Simulation summary

WZrC2 in P3, no. 143
functional: DFT-PBEsol
N(E) within ~0.4 eV of EF: 0.417 states/eV per atom

(11-20)-oriented CuBaSb surface in P63/mmc, no. 194, 9.1 Å film
functional: N12-SX
calculated direct band gap: 1.240 eV

In2BeSiN4 in I-42m, no. 121
functional: r²SCAN+D3(BJ)
effective mass of electrons: 0.22 m_0

TiTaSn4 in I4/mcm, neutral Sn-on-Ti antisite, 24-atom cell, from the pure elements
functional: MACE-MPA-0 (machine-learned potential)
formation energy: 1.13 eV